Computed values

AlRuAs (P4/nmm), same cell size and shape as MgRuAs | HSEsol | theoretical VBM–CBM gap 0.0 eV
Rb₂PdF₃Cl (Amm2), same cell size and shape as K₂PdF₃Cl | HISS | theoretical VBM–CBM gap 4.6 eV
MgGa2Se2Te2 (C2) | GGA-PBEsol | theoretical VBM–CBM gap 1.5 eV
BaLa2Se4 (Fd-3m) | HSE | theoretical VBM–CBM gap 3.0 eV